## CdHg$_4$SeS$_3$Te in C222
r2SCAN results
E$_{mix}$ (ref. CdHg$_4$Se$_4$Te and CdHg$_4$S$_4$Te, both I$\bar{4}$m2): 6.870 meV atom⁻¹

## YSc$_2$In$_3$N$_6$ in Pmm2, $\mathrm{C_{N}}$ (site 3 of 6), 1 of 12 replaced
r2SCAN results
remark: doubtful: the moment doesn't fit the electron count, so bands are partly filled on this k-mesh
computed largest spacing between adjacent energy levels near the Fermi level: 0.888 eV
computed HOMO-LUMO energy gap ΔE$_{HL}$: 0.000 eV

## HgZn$_2$S$_2$Te in P3m1, $\mathrm{Sb_{Te}}$ (next to 4 Zn), 1 of 8 replaced
r2SCAN+rVV10 results
substitution energy E$_{sub}$: 1.4 eV

## Fe$_3$Ga, thin film exposing the (10$\bar{1}$0) face, thickness ≈ 13 Å, Ti substituted for the outermost Fe
PBEsol results
remark: doubtful
near-Fermi-level density of states (DOS, window half-width ≈ 0.2 eV): 0.858 states/eV per atom
DOS spin polarization near E$_F$: -25.29 %
max. atomic spin moment m$_s$: 2.195 μ_B

## WTi3Mo2C6 in C2/m, (110) surface, 8.6 Å film
r2SCAN results
electron work function: 3.9 eV

## NaLuSe$_2$ in R$\bar{3}$m, (11$\bar{2}$0) facet, 8.0 Å slab
HSE06 results
computed smallest direct gap: 3.071 eV

## AgSn in I4/m, (100) surface, 15.9 Å film
HSE06 results
near-Fermi-level density of states (DOS, window half-width ≈ 0.2 eV): 0.354 states/eV per atom

## Ba8Ca in I4/mmm, (110) surface, 9.0 Å film
r2SCAN results
electron work function: 2.3 eV

## PdPt$_3$S$_8$ in C2/m
PBEsol results
formation enthalpy: -0.2 eV per atom

## Cu2ZnGeTe4 in I-4, Ga substituting for Zn, 1 in 4
r2SCAN results
unit-cell parameter a: 6.054 Å
unit-cell edge length c: 12.00 Å
mean dopant-site bond length (CN = 4): 2.661 Å
change in cell volume per atom: 1.069 %

## Ba$_3$SbO$_6$ in R$\bar{3}$
r2SCAN results
unit-cell parameter a: 6.390 Å
unit-cell edge length c: 14.86 Å

## MnAgZn in P4/nmm, (110) surface, 5.9 Å film
r2SCAN+rVV10 results
electron work function: 4.6 eV